Calculated properties

compound & symmetry & case & functional & calculated smallest direct gap [eV] \\
\hline
(11-20) rhombohedral gallium aluminum nitride GaAlN2 surface & R3m & film 7.8 angstroms in thickness & HSEsol & 3.146 \\